With HSE06, we obtain for In2SrAs2 (space group P63/mmc) a theoretical energy band gap of 0.27 eV.

Calculations on Ba2GeP2 (space group P21/c) with HSEsol yield a theoretical energy band gap of 0.89 eV.

With HSE06, we obtain for MgCN2 (space group R-3m) a theoretical energy band gap of 5.15 eV.

Calculations on In2S5 (space group C2/m) with HSE06 yield a theoretical energy band gap of 1.79 eV.

With HSE06, we obtain for BeAg2SiSe4 (space group I-4) a theoretical energy band gap of 2.44 eV.

With HSE06, we obtain for Tl2ZrB2O6 (space group R-3m) a theoretical energy band gap of 4.78 eV.

With DD-RSH-CAM with spin-orbit coupling, we obtain for Al5CuSe8 (space group F-43m) a theoretical energy band gap of 1.90 eV.

Calculations on ordered CuAlTe0.5Se1.5 (space group C2) with HSE06 yield a theoretical energy band gap of 2.11 eV.

With TASK, we obtain for ordered ZnTe0.5Se0.5 (space group P3m1) a theoretical energy band gap of 1.81 eV. In experiments on ZnTe0.5Se0.5 (alloy, F-43m), the band gap is 2.12 eV.

Calculations on zinc-blende MgSe (space group F-43m) with G0W0 with spin-orbit coupling yield a theoretical energy band gap of 4.47 eV. When it is measured, the band gap is 4.05 eV (zinc blende, 300 K).

Calculations on Sn3SrSe4 (space group Pm) with HSE06 yield a theoretical energy band gap of 0.97 eV.

Calculations on VLi4O4F (space group P21) with r2SCAN yield a theoretical energy band gap of 4.56 eV.

With HSE06, we obtain for Lu2TeO6 (space group P42/mnm) a theoretical energy band gap of 4.61 eV.

Calculations on KI3 (space group Pnma) with HSE06 yield a theoretical energy band gap of 2.61 eV.

Calculations on WLa6O12 (space group R-3) with G0W0 with spin-orbit coupling yield a theoretical energy band gap of 4.92 eV.

Calculations on In2Cs4S5 (space group P-1) with HSE06 yield a theoretical energy band gap of 3.28 eV.